With rev-vdW-DF2, we obtain for the carbon-depositing step CH3C(C)CHCC* → CH3C(C)CHC* + C* on the (0001) face of ruthenium a C-C distance in the transition state (breaking bond) of 2.05 Å, a magnitude of the transition state's imaginary frequency (rigid slab) of 303 cm-1, a net Bader charge on the adsorbate in the transition state of -1.25 e and a zero-point correction to the forward barrier of -0.07 eV.
Calculations on the breakup of surface-bound CCHCHC into adsorbed CHCHC and a C adatom on the (111) face of iridium already carrying 3.9 oxygen atoms per square nanometer (cell cross-section 1.03 nm^2) with rev-vdW-DF2 yield a C-C distance in the transition state (breaking bond) of 2.15 Å, a magnitude of the transition state's imaginary frequency (rigid slab) of 409 cm-1, a net Bader charge on the adsorbate in the transition state of -0.75 e and a zero-point correction to the forward barrier of -0.07 eV.
With rev-vdW-DF2, we obtain for CHCCHC* → CCHC* + CH* on Rh(111) (remark: a much lower path may exist) a C-C distance in the transition state (breaking bond) of 2.36 Å, a magnitude of the transition state's imaginary frequency (rigid slab) of 216 cm-1, a net Bader charge on the adsorbate in the transition state of -0.77 e and a zero-point correction to the forward barrier of -0.06 eV.